First-principles data

YMoN₃ [Ama2, no. 40]; r²SCAN+rVV10 (remark: doubtful); electron effective mass m* 0.70 m_0
silver perrhenate (AgReO₄) [I4̄, no. 82]; DFT-PBEsol; electron effective mass m* 2.21 m_0
RbGaGe [P6₃/mmc, no. 194]; SevenNet-0+D3(BJ) (machine-learned potential); VRH shear modulus G 12.38 GPa; Hill Young's modulus EH 32.42 GPa; stiffness matrix element C11 66.60 GPa; stiffness matrix element C12 35.12 GPa; stiffness matrix element C13 12.79 GPa; stiffness matrix element C33 30.86 GPa
Sc₄Zn₃Al [R3̄m, no. 166]; DFT-PBEsol; volume per atom 18 Å3/atom
CaSrZnN2 [I4mm]; DFT (r2SCAN); volume per atom 18 Å3/atom
YSc₃Zn₄ [P4/mmm, no. 123]; SevenNet-0 (machine-learned potential); heat of formation -0.4 eV atom⁻¹
In4AsPSb2 [Cm], +3.6% shear strain between [010] and [100]; r²SCAN0; strain energy per atom 2.867 meV atom⁻¹; shear stress τ 0.845 GPa
Y₃CuSnS₇ [P6₃, no. 173]; DFT-PBEsol; volume per atom 20 Å3/atom
Hf₂ZrS₂TeSe₃ [Cm, no. 8]; HSE06+D3(BJ); calculated electronic band gap 0.6 eV
HgAu₂ZnGa [P3m1, no. 156]; DFT-PBEsol; lowest Γ-point phonon frequency excluding acoustic modes (imaginary reported as negative) 40.61 cm⁻¹
WNi₃Mg₂ [P4/mmm, no. 123]; optB88-vdW; volume per atom 14 Å3/atom
Ir₂CuZn₅ [I4/mmm, no. 139], lattice fixed to that of Ni₂CuZn₅; DFT (LDA); DOS within ~0.2 eV of EF 0.368 states/eV per atom
FeGa2Se4 [P-42m]; PBEsol+DMFT (remark: not the ground state); largest long-lived d-shell local moment in the paramagnetic state 3.800 Bohr magnetons; maximum equal-time d-shell moment 3.836 Bohr magnetons
Rb2HfCl2I4 [C2/m]; DFT (LDA); relative permittivity εr (electronic contribution, averaged over directions) 3.909; orientationally averaged refractive index in the long-wavelength limit 1.977
Sr4Zn [Pm-3m], on the lattice of Sr4Ag; MS2; calculated electronic band gap 0.0 eV
CoNiSi₂ [Pmc2₁, no. 26]; DFT-PBEsol; heat of formation -0.6 eV atom⁻¹
Cs3F2Br [P-3m1]; SevenNet-0+D3(BJ) (machine-learned potential); volume per atom 33 Å3/atom
Nb₂Mo₃ [R3̄m, no. 166]; TM; volume per atom 16 Å3/atom
CsLaS₂O₈ [P3̄m1, no. 164]; DFT (r2SCAN); a-axis length 5.640 Å; c-axis length 8.698 Å; density 3.216 g cm⁻³; mean nearest-neighbour (NN) spacing 1.707 Å; vs measured: CsLaS2O8 (monoclinic, P21/c): density 4.13 g/cm³ (calculated from X-ray cell)
MgAg3 [P63/mmc], on the lattice of PdAg3; DFT (r2SCAN); DOS within ~0.2 eV of EF 0.245 states/eV per atom
MoPd₃ [R3̄m, no. 166], under +2.25% shear between [11̄00] and [112̄0]; DFT-PBEsol; lowest Γ-point phonon frequency excluding acoustic modes (imaginary reported as negative) 72.93 cm⁻¹
HfSnS₄ [P3m1, no. 156], under biaxial strain of -0.75% in the (0001) plane; rev-vdW-DF2; volume per atom 23 Å3/atom
Hg₄Se₂STe [Pm, no. 6]; PET-OMat-S (machine-learned potential); bulk elastic modulus 40 GPa
cesium silver bismuth chloride double perovskite [Fm3̄m, no. 225], under biaxial strain of -0.8% in the (001) plane; mBEEF; calculated Eg (direct) 3.232 eV
Ti₂InC [P6₃/mmc, no. 194]; r²SCAN-L; volume per atom 15 Å3/atom
Na₂PbGeTeSe₃ [Cm, no. 8]; DFT-PBEsol; volume per atom 26 Å3/atom
Ba₂Bi₂O₇ [Imma, no. 74]; TM (remark: doubtful: it includes the strain energy of another functional's geometry); heat of formation -1.8 eV atom⁻¹
MgHg₂ZnTe₂S₂ [Fmm2, no. 42]; DFT-PBEsol; VRH shear modulus G 15.89 GPa; Hill Young's modulus EH 43.09 GPa; maximum zone-centre vibrational frequency of the computational cell 305.9 cm⁻¹; mixing enthalpy with respect to I4̄2m MgHg₂ZnS₄ and I4̄2m MgHg₂ZnTe₄ 40.30 meV atom⁻¹; Voigt-Reuss-Hill Poisson ratio ν_VRH 0.356; polycrystalline longitudinal elastic wave velocity vl 3.401 km s⁻¹
LiHf₂Ti [P4/mmm, no. 123]; DFT (r2SCAN); density 8.611 g cm⁻³; mean nearest-neighbour (NN) spacing 2.977 Å; a-axis length 3.075 Å; average distance from the Li site to its 12 nearest neighbors 3.093 Å
LuWO₄ [P2/c, no. 13], P = 5 GPa; DFT (r2SCAN); volume per atom 11 Å3/atom
Y2Cl2I3Br [P1]; DFT (LDA); heat of formation -2.1 eV atom⁻¹
GaSBr [C2/m, no. 12]; rVV10; heat of formation -0.9 eV atom⁻¹